Relaxed structures from a DFT study of interstitial W at the perfect 60° dislocation in Si (Fd-3m)

They can include metastable forms and reference structures, such as a clean host or a free molecule. Learned potentials proposed many of the starting structures, and made any amorphous part.

The defect in the dipole's cell (Si576W), relaxed in r2SCAN:
577
Lattice="18.2425 -18.9558 -1.0481 21.6862 18.9558 0.6063 0 0 15.3992" pbc="T T T"
Si 23.826 -0.403 -0.186
Si 25.966 0.443 -0.199
Si 17.628 -2.762 -0.062
Si 19.809 -16.195 0.002
Si 22.1 -15.4 0.017
Si 20.049 -6.722 0.049
Si 22.26 -5.926 0.048
Si 15.478 -3.598 0.006
Si 22.107 -3.56 -0.035
Si 24.315 -2.74 -0.017
Si 15.48 -15.43 0.065
Si 15.637 -13.079 0.133
Si 22.273 -13.033 0.069
Si 24.547 -12.271 0.11
Si 17.843 -12.248 0.086
Si 17.89 -9.889 0.105
Si 24.593 -9.876 0.107
Si 20.101 -9.085 0.08
Si 13.5 -6.834 0.144
Si 26.842 -6.649 0.121
Si 15.641 -5.95 0.086
Si 29.092 -3.305 0.138
Si 11.299 -3.18 0.142
Si 13.54 -9.152 0.173
Si 26.85 -9.076 0.166
Si 29.094 -5.76 0.184
Si 11.342 -9.886 0.34
Si 31.532 -2.635 0.35
Si 10.894 -0.932 0.33
Si 9.128 -6.143 0.483
Si 38.807 -0.423 0.518
Si 32.218 -0.325 0.455
Si 6.911 -6.777 0.609
Si 9.145 -3.858 0.587
Si 34.487 0.407 0.554
Si 34.948 2.738 0.715
Si 4.989 -2.745 0.755
Si 30.794 3.842 0.922
Si 33.029 6.762 0.873
Si 5.436 -0.41 0.969
Si 7.711 0.31 1.038
Si 1.153 0.415 0.974
Si 30.812 6.129 1.009
Si 8.4 2.619 1.133
Si 29.047 0.913 1.159
Si 28.594 9.874 1.151
Si 28.635 3.161 1.337
Si 10.843 3.288 1.341
Si 10.842 5.742 1.295
Si 26.435 6.823 1.336
Si 13.086 9.059 1.313
Si 26.395 9.141 1.308
Si 24.299 13.072 1.346
Si 17.677 5.91 1.432
Si 24.294 5.937 1.396
Si 13.095 6.633 1.359
Si 19.888 6.707 1.43
Si 19.836 9.07 1.399
Si 15.341 9.864 1.37
Si 22.046 9.879 1.375
Si 22.093 12.239 1.393
Si 15.383 12.262 1.366
Si 17.662 13.011 1.411
Si 24.453 15.423 1.416
Si 15.623 2.723 1.494
Si 22.303 2.746 1.544
Si 17.83 3.545 1.513
Si 24.45 3.583 1.481
Si 17.825 15.378 1.461
Si 20.112 16.19 1.469
Si 13.977 -0.459 1.673
Si 20.539 -0.415 1.723
Si 16.116 0.386 1.661
Si 22.714 0.404 1.73
Si 27.182 -0.295 1.751
Si 18.753 -15.397 1.945
Si 18.757 -3.569 1.879
Si 25.543 -3.499 1.942
Si 14.377 -2.809 1.925
Si 20.941 -2.762 1.867
Si 16.516 -16.236 1.972
Si 18.928 -13.037 2.001
Si 21.167 -12.237 1.995
Si 21.219 -9.87 2.005
Si 16.795 -9.098 2.036
Si 23.457 -9.081 2.022
Si 16.738 -6.745 2.011
Si 23.419 -6.701 1.984
Si 18.922 -5.929 1.966
Si 25.653 -5.884 2.022
Si 12.365 -3.909 2.046
Si 27.784 -2.609 1.999
Si 14.576 -12.263 2.067
Si 14.612 -9.926 2.095
Si 27.973 -9.923 2.11
Si 30.227 -6.622 2.134
Si 12.436 -6.192 2.122
Si 32.516 -5.882 2.244
Si 10.239 -9.17 2.307
Si 32.632 -3.494 2.285
Si 34.98 -2.767 2.346
Si 31.166 0.709 2.29
Si 10.231 -6.868 2.366
Si 8.125 -2.951 2.546
Si 35.502 -0.438 2.453
Si 37.771 0.382 2.458
Si 5.863 -5.96 2.555
Si 5.938 -3.634 2.648
Si 33.954 3.611 2.665
Si 10.849 -0.899 2.774
Si 31.752 2.933 2.786
Si 34.057 5.941 2.772
Si 2.191 -0.395 2.9
Si 4.48 0.406 2.937
Si 8.572 -0.67 2.957
Si 4.945 2.744 2.993
Si 29.72 6.825 2.986
Si 29.699 9.129 3.042
Si 7.295 3.465 3.058
Si 7.419 5.856 3.092
Si 27.549 6.056 3.24
Si 9.709 6.597 3.196
Si 11.962 9.9 3.219
Si 25.304 9.942 3.224
Si 12.151 2.623 3.321
Si 14.287 5.875 3.304
Si 16.521 6.691 3.343
Si 23.188 6.729 3.318
Si 16.48 9.072 3.306
Si 23.135 9.084 3.293
Si 18.72 9.854 3.324
Si 18.771 12.222 3.334
Si 25.341 12.267 3.257
Si 21.01 13.031 3.329
Si 25.558 2.796 3.417
Si 14.398 3.492 3.383
Si 21.17 3.556 3.446
Si 27.642 3.733 3.361
Si 21.006 5.914 3.361
Si 21.183 15.393 3.387
Si 23.429 16.223 3.37
Si 12.693 0.304 3.501
Si 18.99 2.746 3.461
Si 17.223 -0.425 3.628
Si 19.386 0.399 3.621
Si 23.92 -0.392 3.678
Si 26.084 0.484 3.674
Si 22.109 -3.555 3.814
Si 17.635 -2.768 3.794
Si 24.324 -2.74 3.837
Si 19.813 -16.194 3.863
Si 15.461 -15.432 3.909
Si 22.098 -15.394 3.872
Si 22.271 -13.028 3.919
Si 17.841 -12.25 3.935
Si 20.101 -9.085 3.929
Si 20.05 -6.72 3.896
Si 15.64 -5.958 3.941
Si 22.263 -5.923 3.896
Si 15.489 -3.603 3.851
Si 11.222 -3 3.855
Si 15.631 -13.078 3.972
Si 24.545 -12.267 3.957
Si 17.889 -9.89 3.953
Si 24.592 -9.875 3.955
Si 26.848 -9.077 4.015
Si 13.513 -6.874 4.049
Si 26.838 -6.652 3.969
Si 29.088 -5.765 4.03
Si 29.078 -3.315 3.981
Si 13.545 -9.185 4.054
Si 11.341 -9.912 4.2
Si 31.501 -2.641 4.197
Si 32.054 -0.304 4.245
Si 9.137 -6.098 4.317
Si 34.39 0.414 4.324
Si 6.923 -6.757 4.447
Si 9.136 -3.799 4.41
Si 38.804 -0.428 4.372
Si 5.014 -2.745 4.621
Si 34.919 2.733 4.56
Si 33.022 6.734 4.74
Si 1.133 0.42 4.819
Si 30.816 3.78 4.8
Si 5.542 -0.422 4.856
Si 30.808 6.08 4.873
Si 7.885 0.289 4.974
Si 8.434 2.625 4.991
Si 28.6 9.89 4.988
Si 10.848 5.747 5.149
Si 26.419 6.87 5.124
Si 26.391 9.178 5.124
Si 10.858 3.297 5.198
Si 24.296 5.945 5.237
Si 13.099 6.634 5.209
Si 13.088 9.059 5.164
Si 19.837 9.066 5.249
Si 15.344 9.859 5.225
Si 22.047 9.878 5.226
Si 22.096 12.239 5.245
Si 15.389 12.252 5.225
Si 24.306 13.066 5.209
Si 15.612 2.723 5.342
Si 28.716 3 5.308
Si 24.444 3.589 5.326
Si 17.674 5.907 5.282
Si 19.888 6.702 5.282
Si 17.665 13.009 5.261
Si 17.83 15.375 5.311
Si 24.471 15.42 5.279
Si 20.112 16.185 5.324
Si 22.299 2.753 5.382
Si 17.827 3.539 5.365
Si 13.846 -0.504 5.496
Si 16.012 0.375 5.497
Si 22.714 0.41 5.548
Si 20.551 -0.414 5.556
Si 18.761 -3.572 5.732
Si 20.944 -2.762 5.718
Si 27.239 -0.328 5.66
Si 16.488 -16.225 5.831
Si 18.739 -15.395 5.799
Si 21.167 -12.238 5.847
Si 23.416 -6.705 5.835
Si 18.93 -5.93 5.817
Si 12.292 -3.739 5.808
Si 25.539 -3.51 5.796
Si 14.379 -2.812 5.762
Si 18.927 -13.037 5.851
Si 14.594 -12.283 5.925
Si 21.217 -9.871 5.855
Si 16.8 -9.097 5.886
Si 23.456 -9.085 5.872
Si 16.746 -6.742 5.861
Si 12.387 -6.063 5.937
Si 25.65 -5.893 5.875
Si 27.786 -2.644 5.859
Si 14.629 -9.956 5.955
Si 27.974 -9.919 5.959
Si 30.225 -6.619 5.984
Si 10.239 -9.145 6.143
Si 32.51 -5.873 6.092
Si 32.624 -3.479 6.136
Si 10.221 -6.842 6.204
Si 34.97 -2.773 6.188
Si 35.467 -0.438 6.217
Si 37.75 0.394 6.294
Si 31.386 0.632 6.294
Si 29.087 0.892 6.337
Si 5.881 -5.957 6.408
Si 8.186 -2.951 6.419
Si 5.982 -3.627 6.511
Si 34 3.59 6.552
Si 34.079 5.923 6.631
Si 2.18 -0.394 6.722
Si 4.447 0.418 6.742
Si 31.811 2.92 6.674
Si 4.955 2.749 6.833
Si 29.708 6.844 6.823
Si 8.771 -0.727 6.915
Si 7.301 3.48 6.898
Si 7.42 5.866 6.936
Si 29.701 9.146 6.881
Si 27.495 6.189 7.049
Si 9.709 6.603 7.044
Si 27.558 3.91 7.11
Si 23.141 9.085 7.144
Si 11.962 9.903 7.069
Si 25.325 9.914 7.086
Si 25.36 12.251 7.114
Si 12.152 2.591 7.179
Si 25.557 2.794 7.247
Si 14.393 3.481 7.236
Si 14.283 5.866 7.157
Si 21.016 5.913 7.212
Si 16.517 6.683 7.194
Si 23.2 6.732 7.168
Si 16.479 9.062 7.157
Si 18.718 9.848 7.171
Si 18.77 12.213 7.18
Si 21.007 13.023 7.178
Si 21.18 15.384 7.236
Si 23.417 16.225 7.212
Si 18.998 2.747 7.311
Si 21.183 3.553 7.3
Si 17.223 -0.42 7.445
Si 12.754 0.277 7.424
Si 23.827 -0.399 7.514
Si 19.399 0.399 7.452
Si 25.968 0.445 7.495
Si 17.628 -2.762 7.637
Si 19.829 -16.197 7.702
Si 22.112 -15.399 7.717
Si 20.05 -6.719 7.749
Si 22.262 -5.923 7.747
Si 15.478 -3.597 7.705
Si 22.107 -3.558 7.664
Si 24.315 -2.737 7.684
Si 15.484 -15.422 7.805
Si 15.647 -13.074 7.836
Si 22.277 -13.031 7.768
Si 24.55 -12.271 7.809
Si 17.85 -12.241 7.787
Si 17.893 -9.884 7.805
Si 24.594 -9.876 7.807
Si 20.104 -9.081 7.78
Si 13.499 -6.831 7.842
Si 26.84 -6.654 7.821
Si 15.641 -5.949 7.784
Si 29.089 -3.316 7.845
Si 11.299 -3.18 7.841
Si 13.539 -9.148 7.87
Si 26.849 -9.078 7.866
Si 29.09 -5.768 7.885
Si 11.34 -9.877 8.04
Si 10.894 -0.932 8.03
Si 31.526 -2.658 8.083
Si 9.127 -6.143 8.181
Si 32.242 -0.385 8.227
Si 38.822 -0.429 8.197
Si 34.555 0.329 8.197
Si 6.912 -6.782 8.304
Si 9.144 -3.857 8.286
Si 34.977 2.706 8.435
Si 4.989 -2.745 8.454
Si 30.786 3.833 8.626
Si 33.019 6.772 8.559
Si 5.436 -0.41 8.667
Si 7.711 0.309 8.737
Si 1.162 0.414 8.664
Si 29.003 0.964 8.734
Si 30.809 6.121 8.711
Si 8.4 2.618 8.831
Si 28.596 9.868 8.842
Si 28.612 3.198 9.019
Si 10.842 3.287 9.04
Si 10.841 5.74 8.994
Si 26.439 6.819 9.036
Si 13.085 9.055 9.013
Si 26.397 9.137 9.007
Si 24.3 13.07 9.048
Si 17.677 5.91 9.131
Si 24.297 5.937 9.093
Si 13.094 6.63 9.058
Si 19.889 6.706 9.129
Si 19.837 9.069 9.098
Si 15.342 9.854 9.071
Si 22.047 9.877 9.075
Si 15.386 12.247 9.068
Si 22.094 12.237 9.093
Si 17.663 13.003 9.102
Si 17.831 15.366 9.149
Si 24.455 15.421 9.116
Si 15.623 2.723 9.194
Si 22.314 2.748 9.241
Si 17.832 3.545 9.213
Si 24.463 3.584 9.172
Si 20.114 16.186 9.171
Si 13.977 -0.459 9.373
Si 20.544 -0.412 9.425
Si 27.201 -0.287 9.443
Si 16.116 0.386 9.361
Si 22.722 0.406 9.432
Si 18.782 -15.386 9.642
Si 18.758 -3.566 9.579
Si 25.545 -3.493 9.641
Si 14.377 -2.809 9.625
Si 20.942 -2.759 9.567
Si 16.564 -16.233 9.668
Si 18.941 -13.028 9.698
Si 21.177 -12.23 9.694
Si 21.224 -9.864 9.704
Si 16.798 -9.091 9.734
Si 23.461 -9.077 9.721
Si 16.739 -6.739 9.71
Si 23.422 -6.696 9.684
Si 18.924 -5.925 9.666
Si 25.656 -5.88 9.721
Si 12.364 -3.908 9.745
Si 27.786 -2.606 9.7
Si 14.588 -12.247 9.761
Si 14.61 -9.911 9.794
Si 27.971 -9.928 9.81
Si 30.221 -6.633 9.834
Si 12.435 -6.19 9.821
Si 32.511 -5.904 9.944
Si 10.235 -9.164 10.005
Si 32.634 -3.528 9.989
Si 34.973 -2.802 10.024
Si 30.994 0.747 10.025
Si 10.229 -6.863 10.066
Si 35.606 -0.514 10.13
Si 37.819 0.392 10.133
Si 8.125 -2.952 10.246
Si 5.863 -5.962 10.252
Si 5.938 -3.635 10.347
W 33.516 1.181 10.261
Si 33.869 3.672 10.345
Si 10.847 -0.899 10.475
Si 34.058 5.983 10.462
Si 2.191 -0.396 10.597
Si 4.479 0.406 10.636
Si 31.636 2.993 10.586
Si 8.569 -0.67 10.657
Si 4.952 2.743 10.693
Si 29.715 6.829 10.684
Si 29.696 9.132 10.739
Si 7.299 3.463 10.759
Si 7.42 5.854 10.792
Si 27.549 6.049 10.945
Si 9.708 6.594 10.896
Si 11.959 9.893 10.919
Si 25.308 9.937 10.926
Si 12.15 2.622 11.021
Si 14.286 5.873 11.004
Si 16.521 6.688 11.043
Si 23.192 6.727 11.018
Si 16.481 9.068 11.007
Si 23.136 9.082 10.993
Si 18.72 9.854 11.023
Si 18.77 12.222 11.03
Si 25.343 12.263 10.958
Si 21.009 13.028 11.028
Si 25.562 2.8 11.117
Si 14.397 3.491 11.082
Si 21.177 3.557 11.145
Si 27.649 3.724 11.075
Si 21.008 5.915 11.061
Si 21.186 15.389 11.086
Si 23.43 16.222 11.07
Si 12.691 0.304 11.201
Si 18.995 2.747 11.16
Si 17.225 -0.424 11.328
Si 19.388 0.4 11.32
Si 23.939 -0.387 11.378
Si 26.109 0.493 11.376
Si 22.112 -3.551 11.514
Si 17.636 -2.766 11.494
Si 24.327 -2.736 11.536
Si 19.827 -16.193 11.561
Si 15.47 -15.395 11.555
Si 22.108 -15.392 11.572
Si 22.274 -13.027 11.619
Si 17.853 -12.236 11.63
Si 20.106 -9.078 11.627
Si 20.053 -6.714 11.595
Si 15.641 -5.955 11.641
Si 22.266 -5.918 11.595
Si 15.49 -3.601 11.55
Si 11.221 -3 11.555
Si 15.645 -13.053 11.664
Si 24.547 -12.267 11.657
Si 17.895 -9.88 11.652
Si 24.592 -9.875 11.655
Si 26.847 -9.079 11.714
Si 13.513 -6.869 11.749
Si 26.836 -6.656 11.668
Si 29.083 -5.772 11.729
Si 29.078 -3.325 11.672
Si 13.545 -9.178 11.755
Si 31.964 -0.279 11.839
Si 11.34 -9.9 11.898
Si 31.482 -2.621 11.852
Si 9.136 -6.097 12.019
Si 6.921 -6.755 12.145
Si 9.136 -3.799 12.111
Si 38.814 -0.431 12.058
Si 34.68 0.374 12.119
Si 34.945 2.746 12.229
Si 5.014 -2.747 12.32
Si 33.015 6.746 12.441
Si 1.139 0.423 12.518
Si 5.537 -0.422 12.558
Si 30.769 3.833 12.575
Si 30.794 6.122 12.588
Si 7.881 0.288 12.675
Si 8.433 2.624 12.693
Si 28.599 9.892 12.688
Si 10.847 5.745 12.849
Si 26.424 6.86 12.833
Si 26.393 9.171 12.828
Si 10.857 3.295 12.899
Si 24.297 5.943 12.939
Si 13.097 6.632 12.91
Si 13.086 9.055 12.864
Si 19.836 9.069 12.95
Si 15.342 9.852 12.926
Si 22.048 9.877 12.926
Si 15.387 12.242 12.924
Si 22.095 12.239 12.944
Si 24.306 13.066 12.908
Si 15.613 2.723 13.041
Si 28.696 2.979 13.045
Si 24.448 3.588 13.03
Si 17.674 5.907 12.983
Si 19.887 6.704 12.983
Si 17.661 13.004 12.96
Si 17.828 15.37 12.996
Si 24.471 15.42 12.979
Si 20.108 16.185 13.017
Si 22.302 2.753 13.083
Si 17.828 3.539 13.064
Si 13.845 -0.503 13.195
Si 16.012 0.376 13.196
Si 22.721 0.41 13.245
Si 20.556 -0.414 13.254
Si 18.762 -3.571 13.432
Si 20.945 -2.761 13.417
Si 27.262 -0.316 13.375
Si 16.478 -16.217 13.491
Si 18.734 -15.395 13.483
Si 18.925 -13.036 13.549
Si 21.166 -12.238 13.546
Si 23.417 -6.704 13.535
Si 18.931 -5.929 13.517
Si 12.293 -3.738 13.509
Si 25.543 -3.507 13.494
Si 14.379 -2.811 13.462
Si 14.595 -12.278 13.619
Si 21.217 -9.87 13.555
Si 16.801 -9.095 13.586
Si 23.456 -9.084 13.571
Si 16.747 -6.741 13.561
Si 12.387 -6.062 13.639
Si 25.651 -5.891 13.573
Si 27.791 -2.64 13.552
Si 14.63 -9.952 13.654
Si 27.973 -9.919 13.659
Si 30.223 -6.618 13.681
Si 10.239 -9.144 13.848
Si 32.506 -5.864 13.78
Si 32.611 -3.467 13.802
Si 10.222 -6.841 13.906
Si 34.967 -2.796 13.88
Si 31.394 0.651 13.911
Si 37.778 0.392 13.988
Si 5.881 -5.957 14.109
Si 8.186 -2.952 14.12
Si 35.52 -0.483 14.064
Si 29.111 0.879 14.113
Si 5.981 -3.627 14.212
Si 33.994 3.605 14.208
Si 34.077 5.935 14.323
Si 2.173 -0.392 14.427
Si 4.442 0.418 14.447
Si 31.814 2.924 14.376
Si 4.953 2.749 14.536
Si 29.699 6.868 14.537
Si 8.771 -0.728 14.616
Si 7.3 3.479 14.6
Si 7.419 5.866 14.637
Si 29.696 9.164 14.588
Si 9.709 6.603 14.745
Si 27.553 3.889 14.844
Si 27.499 6.173 14.76
Si 23.141 9.085 14.844
Si 11.961 9.903 14.769
Si 25.324 9.915 14.785
Si 25.36 12.251 14.813
Si 12.152 2.591 14.88
Si 14.393 3.481 14.936
Si 14.283 5.866 14.857
Si 21.015 5.914 14.912
Si 16.517 6.684 14.895
Si 23.199 6.731 14.869
Si 16.479 9.063 14.858
Si 18.717 9.853 14.874
Si 18.768 12.22 14.883
Si 21.006 13.026 14.878
Si 21.177 15.388 14.931
Si 23.415 16.227 14.91
Si 18.997 2.746 15.01
Si 25.545 2.792 14.963
Si 21.181 3.554 14.999
Si 17.223 -0.42 15.143
Si 12.754 0.277 15.124
Si 19.399 0.399 15.15
